formula & space group & case & method & remark & result \\
\hline
Cs3RbPd2Se4 & Cm & - & PBEsol+DMFT & - & largest persistent d-electron local moment in the paramagnet 0.000 μ_B; max. instantaneous d moment 0.770 μ_B \\
Al6GaP3As4 & P-1 & neutral Ga on the As site (next to 4 Al and 2 Ga), simulation box of 28 atoms & WC & - & N(E) within ~0.4 eV of E_F 0.306 states/eV per atom \\
Sn2AgPd & P-3m1 & (11-20) surface, slab thickness = 10.4 Å & DFT-PBEsol & - & N(E) within ~0.2 eV of E_F 0.438 states/eV per atom \\
Ni5Cr & Amm2 & - & DFT-PBEsol & - & mean atomic volume 10.4 A^3/atom \\
MoZr3C2N2 & Cm & (010) surface, slab thickness = 6.4 Å & r2SCAN+SOC & - & N(E) within ~0.2 eV of E_F 0.391 states/eV per atom \\
ZrFe2Si2 & I4/mmm & (100) surface, slab thickness = 3.8 Å & MACE-MPA-0 (machine-learned potential) & - & surface energy γ 2.18 J/m2 \\
V5Se4 & I4/m & - & DFT-r2SCAN & - & formation energy from the elements -0.73 eV/atom \\
GaMo6Si & Pm-3 & Nb substitutional on Mo, 1-in-24 replacement & mBEEF & doubtful: it includes the strain energy of another functional's geometry & substitution energy E_sub -0.33 eV \\